DFT results

When an O atom (neighbours Ga at 1.81 Å (which has 4 O), Zn at 1.97 Å (4 O), In at 2.08 Å (6 O)) in amorphous InGaZnO<sub>4</sub> (quenched structure 6, no defects, broadening of 1 eV, energy axis shifted so the ZnO peak matches experiment) is calculated with r2SCAN with a full core hole (remark: not checked against measurements; a learned potential made the glass), the peak cross-section of the O K-edge absorption (1st of 4 peaks) is 0.90 Mb, the peak cross-section of the O K-edge absorption (2nd of 4 peaks) is 0.97 Mb, the peak cross-section of the O K-edge absorption (3rd of 4 peaks) is 0.79 Mb and the peak cross-section of the O K-edge absorption (4th of 4 peaks) is 0.42 Mb.